DFT results

crystal & functional & remark & result \\
\hline
a-Hf$_{0.52}$Si$_{0.39}$Nb$_{0.09}$O$_{2.045}$ & r2SCAN with HSE06's shift & a learned potential made the glass & computed Tauc gap 4.683 eV; real part of the refractive index at 633 nm 1.839 \\
amorphous Al42Si32Ba26 oxide & r2SCAN with HSE06's shift & a learned potential made the glass & computed Tauc gap 5.902 eV; real part of the refractive index at 633 nm 1.614 \\
a-Ga$_{0.08}$As$_{0.24}$Se$_{0.68}$ & r2SCAN with HSE06's shift & a learned potential made the glass; this method failed a lab check: Tauc gap, between like materials & computed Tauc gap 1.559 eV \\
amorphous Hf59La41 oxide & r2SCAN with HSE06's shift & a learned potential made the glass & computed Tauc gap 5.318 eV; real part of the refractive index at 633 nm 2.073 \\
a-Si$_{0.78}$Mg$_{0.14}$Ge$_{0.08}$O$_{1.86}$ & r2SCAN with HSE06's shift & a learned potential made the glass & computed Tauc gap 5.795 eV; real part of the refractive index at 633 nm 1.510 \\
amorphous Zr54Hf46 oxide & r2SCAN with HSE06's shift & a learned potential made the glass & computed Tauc gap 5.190 eV; real part of the refractive index at 633 nm 2.118 \\
amorphous zirconium silicon hafnium oxynitride (Si/(Zr+Si+Hf) = 0.22, Hf/(Zr+Si+Hf) = 0.15, N/(N+O) = 0.11) & r2SCAN with HSE06's shift & a learned potential made the glass & computed Tauc gap 4.259 eV; real part of the refractive index at 633 nm 2.121 \\
a-Sb$_{0.45}$Te$_{0.55}$ & r2SCAN with HSE06's shift & a learned potential made the glass; this method failed a lab check: Tauc gap, between like materials & computed Tauc gap 0.697 eV \\
a-Sb$_{0.44}$S$_{0.56}$ & r2SCAN with HSE06's shift & a learned potential made the glass; this method failed a lab check: Tauc gap, between like materials & computed Tauc gap 1.562 eV \\
a-La$_{0.49}$Hf$_{0.28}$Zr$_{0.23}$O$_{1.755}$ & r2SCAN with HSE06's shift & a learned potential made the glass & computed Tauc gap 5.312 eV; real part of the refractive index at 633 nm 2.096 \\
amorphous silicon aluminum boron oxynitride (Al/(Si+Al+B) = 0.35, B/(Si+Al+B) = 0.06, N/(N+O) = 0.34) & r2SCAN with HSE06's shift & a learned potential made the glass & computed Tauc gap 5.302 eV; real part of the refractive index at 633 nm 1.744 \\
a-Ge$_{0.2}$Se$_{0.73}$S$_{0.07}$ & r2SCAN with HSE06's shift & a learned potential made the glass; this method failed a lab check: Tauc gap, between like materials & computed Tauc gap 1.753 eV \\
a-Si$_{0.68}$Zn$_{0.32}$O$_{1.68}$ & r2SCAN with HSE06's shift & a learned potential made the glass & computed Tauc gap 4.734 eV; real part of the refractive index at 633 nm 1.568 \\
a-B$_{0.37}$Al$_{0.29}$Si$_{0.25}$Ti$_{0.09}$O$_{1.67}$ & r2SCAN with HSE06's shift & a learned potential made the glass & computed Tauc gap 4.157 eV; real part of the refractive index at 633 nm 1.573 \\
a-Zr$_{0.49}$Nb$_{0.4}$Hf$_{0.11}$O$_{2.2}$ & r2SCAN with HSE06's shift & a learned potential made the glass & computed Tauc gap 4.421 eV; real part of the refractive index at 633 nm 2.165 \\
a-Ge$_{0.37}$Si$_{0.24}$S$_{0.39}$ & r2SCAN with HSE06's shift & a learned potential made the glass; this method failed a lab check: Tauc gap, between like materials & computed Tauc gap 1.036 eV \\